When trigonal RbNaTeBr6 [P312] is calculated with GGA-PBEsol, the ε∞ (isotropic average) is 3.377, the n∞ (orientational average) is 1.838 and the birefringence Δn (ne − no) is -0.091. We ran GGA-PBEsol on tetragonal Mg2SnSiAs4 [I-4] (remark: doubtful) and found that its ε∞ (isotropic average) is 11.09 and its n∞ (orientational average) is 3.329. We ran GGA-PBEsol on orthorhombic SrCa5HfO8 [Immm] and found that its ε∞ (isotropic average) is 3.671 and its n∞ (orientational average) is 1.916. When AgZnPSO3 [P1] is calculated with GGA-PBEsol, the ε∞ (isotropic average) is 4.030 and the n∞ (orientational average) is 2.007. When AcOBr [P4/nmm] is calculated with r²SCAN, the ε∞ (isotropic average) is 4.063, the n∞ (orientational average) is 2.016 and the birefringence Δn (ne − no) is -0.039. We ran GGA-PBEsol on monoclinic CaCdC4N4S4 [C2] and found that its ε∞ (isotropic average) is 3.611 and its n∞ (orientational average) is 1.900. We ran GGA-PBEsol on CaZnP [C2/m] (remark: doubtful) and found that its ε∞ (isotropic average) is 11.60 and its n∞ (orientational average) is 3.406. When trigonal RbK2Nb3O9 [P3m1] is calculated with GGA-PBEsol, the ε∞ (isotropic average) is 5.476, the n∞ (orientational average) is 2.340 and the birefringence Δn (ne − no) is -0.102. When monoclinic Na2ScSbSe2S2 [P2/m] is calculated with GGA-PBEsol, the ε∞ (isotropic average) is 8.732 and the n∞ (orientational average) is 2.955. When orthorhombic MgZnAg4Si2S8 [Amm2] is calculated with GGA-PBEsol (remark: doubtful), the ε∞ (isotropic average) is 6.539 and the n∞ (orientational average) is 2.557. We ran EV93 on CdInAsS [R3m] (remark: doubtful) and found that its ε∞ (isotropic average) is 8.396 and its n∞ (orientational average) is 2.898. We ran GGA-PBEsol on tetragonal Sr2HfZrO6 [I4/m] and found that its ε∞ (isotropic average) is 4.561, its n∞ (orientational average) is 2.136 and its birefringence Δn (ne − no) is 0.034. We ran GGA-PBEsol on orthorhombic MgScGaSe4 [P222] and found that its ε∞ (isotropic average) is 6.230 and its n∞ (orientational average) is 2.496. When rhombohedral CaIn2PbBr6 [R3] is calculated with GGA-PBEsol, the ε∞ (isotropic average) is 4.475 and the n∞ (orientational average) is 2.115. When tetragonal Cs2KRbCa4Bi4 [I4mm] is calculated with GGA-PBEsol (remark: doubtful), the ε∞ (isotropic average) is 7.137 and the n∞ (orientational average) is 2.671. We ran GGA-PBEsol on monoclinic Li2Pb2S3 [C2/m] (remark: doubtful) and found that its ε∞ (isotropic average) is 8.752 and its n∞ (orientational average) is 2.958. When rhombohedral Rb3K2CuP2 [R-3m] is calculated with GGA-PBEsol (remark: doubtful), the ε∞ (isotropic average) is 6.142 and the n∞ (orientational average) is 2.478. We ran HLE16 on monoclinic barium molybdate(VI) (BaMoO4) [P21/m] and found that its ε∞ (isotropic average) is 2.869 and its n∞ (orientational average) is 1.694. We ran GGA-PBEsol on RbKBa4Bi2O10 [C2/m] and found that its ε∞ (isotropic average) is 4.372 and its n∞ (orientational average) is 2.091. We ran GGA-PBEsol on monoclinic Ga2AlP2Sb [Cm] (remark: doubtful) and found that its ε∞ (isotropic average) is 12.01 and its n∞ (orientational average) is 3.465. We ran GGA-PBEsol on rhombohedral Rb2KCu3AsP [R3m] and found that its ε∞ (isotropic average) is 7.176 and its n∞ (orientational average) is 2.679. When cubic In6Al2PtO8 [Fm-3m] is calculated with GGA-PBEsol (remark: doubtful), the ε∞ (isotropic average) is 6.946 and the n∞ (orientational average) is 2.635. We ran r²SCAN on monoclinic YScIn2N4 [C2/m] and found that its ε∞ (isotropic average) is 8.601 and its n∞ (orientational average) is 2.933. We ran EV93 on rhombohedral strontium zincate (SrZnO2) [R-3m] and found that its ε∞ (isotropic average) is 3.181, its n∞ (orientational average) is 1.784 and its birefringence Δn (ne − no) is 0.161. We ran GGA-PBEsol on Hf2ZrTiO8 [Imm2] and found that its ε∞ (isotropic average) is 5.546 and its n∞ (orientational average) is 2.355. When CsKO8BrCl [R3m] is calculated with GGA-PBEsol, the ε∞ (isotropic average) is 2.379, the n∞ (orientational average) is 1.542 and the birefringence Δn (ne − no) is -0.010. When monoclinic Ba2LuScAu2Te6 [C2/m] is calculated with r²SCAN (remark: doubtful), the ε∞ (isotropic average) is 9.463 and the n∞ (orientational average) is 3.076. We ran GGA-PBEsol on orthorhombic BaSrSn2O4 [Pmm2] (remark: doubtful) and found that its ε∞ (isotropic average) is 5.336 and its n∞ (orientational average) is 2.310. We ran GGA-PBEsol on La2YScO6 [R3] and found that its ε∞ (isotropic average) is 4.636, its n∞ (orientational average) is 2.153 and its birefringence Δn (ne − no) is -0.047. When Zn3CdSe8 [R-3] is calculated with GGA-PBEsol (remark: doubtful), the ε∞ (isotropic average) is 13.59 and the n∞ (orientational average) is 3.686. When NaBa4Ta3O12 [Im-3m] is calculated with GGA-PBEsol, the ε∞ (isotropic average) is 4.821, the n∞ (orientational average) is 2.196 and the birefringence Δn (ne − no) is 0.000. When monoclinic LiAlSiGeO6 [P2] is calculated with GGA-PBEsol, the ε∞ (isotropic average) is 2.491 and the n∞ (orientational average) is 1.578.